Calculations on the (0001) surface of tetradymite-type Sb2Te2Se (R-3m) with r²SCAN+D4 yield an E_vac − E_VBM of 4.98 eV.

With r2SCAN meta-GGA, we obtain for Nb4Ru(10-17) (R-3m) an E_vac − EF of 3.77 eV.

With Boltzmann transport with scattering in proportion to the density of states (r²SCAN's bands fitted to HSE06's, with spin-orbit coupling), we obtain for ordered In0.875Al0.125As (F-43m) (temperature: 900, bands: hse06) a Seebeck coefficient α (no doping, 900 K, 1/τ ∝ DOS) of -311 μV K⁻¹.

Calculations on Cu2HgGeTe4 (I-4) with r2SCAN meta-GGA yield a G-modulus of 22 GPa and a modulus of elasticity of 58 GPa.